Computed values

* non-crystalline Hf₂Si₂O₅N₂, reaction Hf-N + NH3 → Hf-NH2 + H-N of one molecule with one Hf-N bond, at one 2.01 Å bond picked for a low transition state and for a low product, with the attacked Hf bonded to 4 O and 2 N, and the leaving N to 2 Si and 1 Hf at angles of 121° and 138° to the bond: r²SCAN+rVV10 (remark: this method missed its lab check on reaction energies; a learned potential made the glass; other bonds change too; the search is unsure in glasses with a metal; the attacked bond doesn't fully break) reaction free energy ΔG (T = 25 °C, p = 1 bar for each gas) -0.96 eV, reaction free energy ΔG (T = 400 °C, p = 1 bar for each gas) -0.32 eV, reaction free energy ΔG (T = 900 °C, p = 1 bar for each gas) 0.48 eV
* scandium trialuminide (Al₃Sc) (#221), freestanding 2.36-nm-thick (111)-oriented thin film, d = 10 ML, current parallel to [12̄1], T = 300 K: r2SCAN (remark: not checked against measurements) G_ball/W (ΔEF = -0.2 eV) 12.5 G₀/nm, G_ball/W (ΔEF = -0.1 eV) 12.0 G₀/nm, G_ball/W (ΔEF = +0.1 eV) 10.8 G₀/nm, G_ball/W (ΔEF = +0.2 eV) 9.95 G₀/nm
* elemental rhodium (Rh) (#225), freestanding 0.27-nm-thick (110)-oriented thin film, d = 2 ML, current parallel to [11̄0], T = 300 K: RPBE on rescaled r²SCAN geometries (remark: not checked against measurements) conductance per unit width in the ballistic limit 6.93 G₀/nm, area-specific ballistic conductance G_bal/A 1.97 ×10¹⁵ S/m², ballistic G/A as a fraction of the bulk value 0.872, bulk-normalized conductivity (CRTA, same τ as bulk) 0.841
* one As atom filling a monovacancy 4.4 Å beneath the Mo(110) surface: rev-vdW-DF2 Δz of As from the topmost clean-surface atoms (positive outward) -4.44 Å, As offset from the lattice site 0.07 Å, As–Mo nearest-neighbour distance 2.70 Å, net charge on arsenic (Bader partitioning) -0.66 e, largest host-lattice atomic displacement u_max 0.05 Å
* neutral Ni atom interacting with a neutral As atom in vacuum, spin-polarized (unrestricted), lowest state found: scalar-relativistic Hartree-Fock (remark: unlike r2SCAN's) N↑ − N↓ at 0.4 Å separation 1, N↑ − N↓ at 1.4 Å separation 3, N↑ − N↓ at 1.5 Å separation 3, N↑ − N↓ at 1.6 Å separation 3, N↑ − N↓ at 1.8 Å separation 3, N↑ − N↓ at 2 Å separation 5
* 4H-carborundum, chlorine substitutional on carbon adjacent to interstitial oxygen, 4H polytype, charge 0, spin 1/2, on the quasi-cubic site of C, about Cs symmetry, nucleus: Si with 4 C at 1.90 to 1.91 Å, 3.38 Å from the atom with the most spin: r²SCAN on HSE06 geometries net spin within the atom's Voronoi cell 0.017 electrons
* ZnO (P63mc) with Nb on 6.25% of the Zn sites (2.6×10²¹ cm⁻³), periodic array of neutral dopants, at the undoped r2SCAN lattice, no spin-orbit coupling: r2SCAN (remark: not checked against measurements) rms electron–defect scattering matrix element of the dopant multiplied by supercell volume Ω, for q = 0.60 Å⁻¹ at 1.05 eV from the conduction band edge 11 eV Å³
* diplatinum silicide (Pt₂Si) (#139), V_Pt-V_Si divacancy: PBEsol (remark: the same calculation in r2SCAN missed its lab check on diffusion in compounds) migration barrier in the basal plane 0.92 eV, Q⊥c (formation plus migration), stoichiometric crystal at 300 °C 3.52 eV, activation energy for basal migration, measured from the lowest-lying metastable configuration on the path 0.69 eV
* gaseous MgCl(OiPr): PBE0-D3(BJ) molecular dipole 1.74 D, HOMO energy level -7.39 eV, calculated HOMO-LUMO separation 5.98 eV, vibrational zero-point energy 260.0 kJ/mol, S°(298 K) 381 J/(mol K), strongest IR band position (harmonic) 1270 cm⁻¹
* Ruddlesden-Popper Ba3Ti2O7, (001) film at +2% biaxial strain, space group Fmm2, the ideal Ruddlesden-Popper cell's axes a ≤ b: LDA (remark: not checked against measurements) unit-cell dimension a 4.026 Å, b 4.026 Å, c 20.653 Å, cell volume per formula unit 167.39 Å^3, mean metal–anion–metal bridging angle between octahedra 174.0 degrees
* amorphous In-Ga-Zn-O (In:Ga:Zn = 3:1:2), H on metal at an O vacancy holding one H (charge -1; with two electrons trapped on metals): LAK on r²SCAN geometries (remark: such values missed their lab check, which had only other elements; a learned potential made the glass; most sites may ionize in a larger cell; some sites include a lasting rearrangement of the glass; most sites are probably less stable than at charge +1) mean magnitude of the ²H quadrupolar coupling constant C_Q over 10 sites 0.063 MHz, smallest absolute ²H quadrupole coupling constant C_Q among 10 sites 0.038 MHz, unsigned quadrupolar coupling C_Q of the ²H nucleus, greatest value among 10 sites 0.091 MHz, ²H C_Q magnitude std. dev. (1σ, 10 sites) 0.017 MHz, size of the quadrupole coupling C_Q of ²H (mean over the 3 sites where it's bonded to 2 In) 0.053 MHz, size of the quadrupole coupling C_Q of ²H (mean over the 3 sites where it's bonded to 1 In and 1 Zn) 0.073 MHz
* Ru(0001), with a quarter layer of O in hcp hollows (2×2), C atom (in C6H18N3Si; bonded to 3 H and N; one of 6 alike) of reacted SiH(NMe2)3 (split into C6H18N3Si (on O) and H (on Ru)), coverage 0.99 per nm²: r²SCAN+rVV10 (remark: other products may be lower) d_min(C–H) 1.09 Å, longest C–H bond length 1.10 Å, C–N bond length 1.45 Å, height along the surface normal, measured from the adsorbate-free slab's topmost heavy atom 3.1 Å